Calculated properties

## AgGaSnSe4 (I-4)
derived from AMSET without the carriers' screening of phonons (r²SCAN's bands fitted to HSE06's, with spin-orbit coupling), and from the phonons' Boltzmann equation (r²SCAN+rVV10) results
n-type zT_max at 900 K with κ$_{lat}$ extrapolated from 300 K: 0.62

## MgCdZn$_2$O$_4$ (I-42m, #121)
derived from AMSET without the carriers' screening of phonons (r²SCAN's bands fitted to HSE06's, with spin-orbit coupling), and from the phonons' Boltzmann equation (r²SCAN) results
n-type zT_max at 900 K with κ$_{lat}$ extrapolated from 300 K: 0.0675

## In5P3S3 (Pmm2)
derived from AMSET without the carriers' screening of phonons (r²SCAN's bands fitted to HSE06's, with spin-orbit coupling), and from the phonons' Boltzmann equation (r²SCAN) results
n-type zT_max at 900 K with κ$_{lat}$ extrapolated from 300 K: 0.214

## ZnWO4 (P2/c)
derived from AMSET without the carriers' screening of phonons (r²SCAN's bands fitted to HSE06's, with spin-orbit coupling), and from the phonons' Boltzmann equation (r²SCAN) results
n-type zT_max at 900 K with κ$_{lat}$ extrapolated from 300 K: 0.108